DFT results

Compound	Space group	System	Theory	Remark	Result
normal Si-Si bond near the interface between nitrided SiO2 and Si(001)	-	1.2 Å into the Si from interface 1, total charge 0, reaction: Si-Si + HCl → Si-Cl + H-Si	HISS	one path at one site in one model; a route with other bond changes is lower; more than one step, with one saddle converged; not checked against measurements	ΔE‡ (forward) 1.93 eV; backward barrier 1.96 eV
the reaction RuH2(PF3)4(g) + 3/2 [Al(CH3)2Cl]2(g) + 1/2 H2(g) → RuAl(s) + 2 Al(CH3)3(g) + 4 PF3(g) + 3 HCl(g)	-	-	optB88-vdW//rev-vdW-DF2	this method missed its lab check, putting depositions too far uphill	ΔE_rxn (electronic) 6.66 eV; ΔrG at 200 °C, pi = 1 bar for every gas 1.80 eV; ΔrG at 300 °C, pi = 1 bar for every gas 0.87 eV; ΔrG at 400 °C, pi = 1 bar for every gas -0.04 eV
reaction Ta(N(CH3)2)(NH3)* → Ta(N(CH3)2)* + NH3* on N-terminated ε-TaN(10-11)	-	-	rev-vdW-DF2	-	Ta–N distance in the transition state, breaking bond 3.23 Å; magnitude of the imaginary vibrational wavenumber at the saddle point, slab kept rigid 50 cm⁻¹; net Bader charge on the adsorbate in the activated complex 0.81 e; ZPE correction to Ea,fwd -0.02 eV
reactant complex of the gas-phase reaction HN(CH3)2 + SiF(OSiH3)3 → HF + Si(OSiH3)3(N(CH3)2)	-	singlet; second reactant: a molecular model of a fluoride; surface modeled: silica	ωB97X-D3(BJ)	-	H–N distance (bond broken in the reaction) 1.02 Å; bond order (Mayer) of the H–N bond broken on going from reactants to products 0.95; Si–F distance (bond broken in the reaction) 1.63 Å; bond order (Mayer) of the Si–F bond broken on going from reactants to products 1.02; H–F distance (bond formed in the reaction) 2.53 Å; hydrogen-fluorine bond order from Mayer analysis for the bond that the reaction forms 0.00
formation of [TiF2(H2O)4]²⁺ from [TiF(H2O)5]³⁺ and F⁻ in aqueous solution with release of H2O	-	-	r²SCAN-D4/SMD//B3LYP-D4 with no outer waters	the same calculation in ωB97M-V/SMD missed its lab check; the method's mean absolute error on like measurements is 8.8 log units	common logarithm of the equilibrium binding constant at 25 °C 36.8
Ga2O3 in the amorphous phase	-	O atom (bonded to 4 Ga; 2.67 Å from the defect) at an O vacancy holding one H (charge +1; as H on metal; the missing O was bonded to 3 Ga; nearest metals Ga at 1.7 Å, Ga at 2.0 Å, Ga at 2.0 Å, Ga at 2.9 Å and Ga at 3.1 Å)	r2SCAN meta-GGA	not checked against measurements; a learned potential made the glass; without the cell's charged background, about 0.2 eV higher per unit of positive charge; with the core hole its sign may differ	O 1s XPS binding energy shift (initial-state approximation) referenced to the mean of all O sites in the defect-free film 0.09 eV; initial-state oxygen 1s core-electron binding energy minus that of the same atom without the defect 0.05 eV
gas-phase reaction SiF(OH)3 → Si(OH)3 + F	-	-	a collision-limit estimate on PBE0-D3(BJ)	not checked against measurements	upper-bound log10 k(p→∞) at 200 °C, with k in s⁻¹ -55.2; upper-bound log10 k(p→∞) at 300 °C, with k in s⁻¹ -42.5; upper-bound log10 k(p→∞) at 400 °C, with k in s⁻¹ -33.7
dried amorphous SiO2, with strained, exposed Si and 1.4 free OH per nm²	-	surface O atom (bonded to 2 Si, and to Hf of the adsorbate; 0.7 Å below the adsorbate-free surface's top heavy atom) beside intact adsorbed Hf(MeCp)2Me(OMe), coverage 0.69 per nm²	r²SCAN+rVV10	one small patch, and a learned potential made the glass; the surface is metastable, as it has a lower form	shortest O–Si bond 1.63 Å; max. O-Si bond distance 1.97 Å; length of the O-Hf bond to the adsorbed species 2.38 Å
reaction WSCl2(g) + e⁻ → WSCl⁺(g) + Cl⁻(g) + e⁻	-	-	PBE0-D3(BJ)//ωB97X-D3(BJ)	not checked against measurements; a ground state's spin is unsure	thermochemical threshold Eth(0 K) 9.29 eV
gaseous SnH3(SiMe3)⁻	-	doublet, anion of: trihydrido(trimethylsilyl)tin	ωB97X-D3(BJ)	the ion is at best metastable	largest angle subtended at Sn by H and Si 161 degrees
Mo⁻ formation via the gas-phase ion-pair process Mo(PH3) + e → Mo⁻ + PH3⁺ + e	-	-	ωB97M-V//ωB97X-D3(BJ)	not checked against measurements; a species has a lower, rearranged form	thermochemical threshold Eth(0 K) 9.35 eV
C2H5* → C2H4* + H* on Co/Si-terminated CoSi(100)	-	-	optB88-vdW//rev-vdW-DF2	not checked against measurements	ΔE_rxn (species adsorbed separately) 0.10 eV
reaction cyclo[C(CH2CH3)CH2CH2CHCH]* → EtCpH* + H* on Al/Ir-terminated IrAl(110)	-	EtCpH: 1-ethylcyclopentadiene	harmonic transition-state theory on rev-vdW-DF2	this method missed its lab check on barriers; the barrier may be too low, as DFT didn't follow the whole path	log10 k_fwd (s⁻¹) at 200 °C 7.6; log10 k_fwd (s⁻¹) at 300 °C 8.6; log10 k_fwd (s⁻¹) at 400 °C 9.2; log10 of the reverse rate coefficient in s⁻¹ per surface site at 300 °C, for unit coverages of the reacting species 1.4
the reaction SiFN(CH3)2* → SiN(CH3)2* + F* on Ni/Si-terminated NiSi(111)	-	-	harmonic transition-state theory on rev-vdW-DF2	this method missed its lab check on barriers	log10 of the reverse rate coefficient in s⁻¹ per surface site at 300 °C, for unit coverages of the reacting species 3.0
aqueous [Cu(C2H7NO)2]⁺	-	linear, singlet, ligand bound by 2 amine N, protonated at alcohol O ×2; ligand, in any protonation state: ethanolamine	B3LYP-D4/C-PCM with 12 explicit outer waters	-	average bond distance between Cu and the amine N of the ligand 1.935 Å; hydrogen-bond number NHB (donor: solute, acceptor: outer waters) 3; number of hydrogen bonds accepted from outer-sphere water molecules 3
RuSi	Pm-3m	random distribution of Si on the Ru sublattice, Ru-site fraction 24%, overall site fraction 11.8/100	r²SCAN on PBEsol geometries	the lattice partly rebuilt itself on relaxing; a cell changed shape, which a film might not allow; not fully relaxed	rough proportion of the projected density of states (PDOS) at the Fermi energy due to silicon 21 %; rough proportion of the projected density of states (PDOS) at the Fermi energy due to ruthenium 79 %
a-InGaZnO4 cooled at a rate of 3 × 10¹² K/s	-	O atom (bonded to 2 In and 1 Zn; 2.51 Å from the defect) at an O vacancy holding two H (charge +2; as one H on metal and a hydroxyl; the missing O was bonded to 2 In and 1 Zn; nearest metals In at 2.1 Å, Zn at 2.1 Å, In at 2.2 Å, Ga at 2.9 Å and Zn at 3.4 Å)	r2SCAN meta-GGA	not checked against measurements; a learned potential made the glass; without the cell's charged background, about 0.2 eV higher per unit of positive charge; with the core hole its sign may differ	O 1s XPS binding energy shift (initial-state approximation) referenced to the mean of all O sites in the defect-free film -0.06 eV; initial-state oxygen 1s core-electron binding energy minus that of the same atom without the defect 0.08 eV
gaseous NbO(NH2)3	-	name: triamidooxoniobium	r²SCAN-D4//ωB97X-D3(BJ)	not checked against measurements	vertical photodetachment energy of the anion 0.86 eV
reaction Ni(dmap)* + H* → Ni* + Hdmap* on Al/Ni-terminated NiAl(110)	-	Hdmap: 1-dimethylamino-2-propanol, dmap: 1-dimethylamino-2-propoxide	rev-vdW-DF2	this method missed its lab check	activation energy Ea (reference: reactants adsorbed separately) 1.66 eV
isolated neutral Li–S atom pair	-	different orbitals for different spins, lowest state found	scalar-relativistic r²SCAN	-	expectation value of S² at a separation of 1.2 Å 0.76; expectation value of S² at a separation of 1.3 Å 0.76; expectation value of S² at a separation of 1.4 Å 0.76; expectation value of S² at a separation of 1.5 Å 0.76; expectation value of S² at a separation of 1.6 Å 0.76
m-HfO2	-	H interstitial defect complexed with a H interstitial defect (H_i–H_i), total spin moment of 1 μB in the +1 charge state and 0 μB in the 0 charge state, with a metastable structure in the 0 charge state	HISS	one charge is never the lowest (negative U); a lower electronic state was found; such values missed their lab check	vertical optical transition energy for electron ionization at q = 0 1.21 eV
gas-phase reaction Zn(SH)2 → Zn(SH) + SH	-	-	a collision-limit estimate on r²SCAN-D4//PBE0-D3(BJ)	not checked against measurements	upper-bound log10 k(p→∞) at 200 °C, with k in s⁻¹ -20.5; upper-bound log10 k(p→∞) at 300 °C, with k in s⁻¹ -13.9; upper-bound log10 k(p→∞) at 400 °C, with k in s⁻¹ -9.2
gaseous ZnHCl	-	name: chlorohydridozinc	PBE0-D3(BJ)//ωB97X-D3(BJ)	not checked against measurements	IP_vert 11.46 eV; adiabatic ionisation energy 11.28 eV; adiabatic electron affinity (AEA) 0.32 eV; vertical photodetachment energy of the anion 1.37 eV
beta-Si3N4	P6_3/m	Bi-for-Si substitution (Bi_Si), total magnetic moment 0 μB for q = +1 and 1 μB for q = 0	r2SCAN meta-GGA	one charge is never the lowest (negative U); such barriers missed their lab check, and real ones can be far lower	classical barrier for electron capture at charge state +1 (configuration-coordinate diagram) 2.31 eV; activation barrier for capture of an electron at charge +1, Marcus model 2.38 eV; Eb,p (classical, CC diagram, q = 0 before capture) 0.18 eV; Eb (Marcus), hole capture, q = 0 0.13 eV
TiPdSi	Pnma	r2SCAN structure, axes b < a < c	LAK	-	areal ballistic conductance for transport normal to the (111) plane 0.0741 ×10¹⁵ S/m²
HCOOH* → COOH* + H* on Mo(110) already carrying 6.2 × 10¹⁴ O adatoms/cm²	-	in-plane cell area 1.12 nm²	RPBE//rev-vdW-DF2	the barrier may be too high, as the path starts above the reactants' lowest state; the layer rearranges into a higher form than its reference, and a lower one may exist	Ea,rev (from separately adsorbed products) 0.86 eV; transition-state destabilization relative to the clean surface, both energies referenced to the gas (positive = less stable) 0.55 eV
H2O on unpassivated, bare Cu(100)	-	undissociated, 0.99 molecules/nm²	vdW-DF2	the same calculation in r2SCAN+rVV10 missed its lab check	adsorbate binding energy Eb (more negative = stronger binding) -0.27 eV
wet-chemical Si-H bond oxidation by aqueous H2SO5 in a SiH(SiH3)2-H cluster representing silicon	-	3 extra explicit H2O, preassociated etchant at 1 mol/L, concerted oxidation	ωB97M-V/SMD//B3LYP-D4	this method missed its lab check; probably too high, as this functional overestimates saddles with a long O-O bond	Gibbs energy of the transition state relative to the separated reactants (Si-O forms, H-O forms, Si-H breaks, O-O breaks and H transfer, 25 °C) 144.9 kJ/mol
gaseous CrOF3	-	name: trifluorooxochromium	ωB97X-D3(BJ)	-	Hirshfeld partial charge on chromium 0.89 e; Hirshfeld partial charge on oxygen -0.21 e; least positive Hirshfeld partial charge among the fluorine atoms -0.23 e; highest Hirshfeld charge on any F atom -0.22 e; Cr Hirshfeld spin population 0.96; O Hirshfeld spin population -0.11
rock-salt MgO	-	Zn-for-Mg substitution (Zn_Mg)	DD-RSH-CAM	-	zero-phonon energy for electron capture at a centre of charge +1 7.39 eV; relaxation energy E_rel (electron capture, initial charge +1) 1.38 eV; average phonon energy for electron capture in charge state +1 66 meV; lower bound on the HR factor for electron capture at charge +1 21.0; classical barrier for nonradiative electron capture in the +1 charge state 6.54 eV; emission peak energy for radiative electron capture in charge state +1 6.01 eV
gas-phase dissociative ionization e⁻ + InMe2(SMe) → InMe2 + SMe⁺ + 2 e⁻	-	-	CCSD(T)//ωB97X-D3(BJ)	not checked against measurements	thermochemical threshold Eth(0 K) 12.39 eV
gaseous Fe(C2H4)(CO)3	-	name: tricarbonyl(ethylene)iron	ωB97M-V//ωB97X-D3(BJ)	a ground state's spin is unsure	E(cation//cation) − E(cation//neutral) -0.78 eV